Simulation summary

Calculations on RbNaO (P4/nmm, tetragonal) with PET-OMat-S (machine-learned potential) yield a volume per atom of 24.3 Å³/atom.